Simulation summary

We ran HSE06 on the Al-Sr pair (AlHf–SrHf) in orthorhombic hafnium oxide (HfO₂) in Pca2₁ and found that its binding energy (E_F at midgap, positive if bound) is 0.10 eV and its binding energy (E_F at the CBM, positive if bound) is 0.10 eV.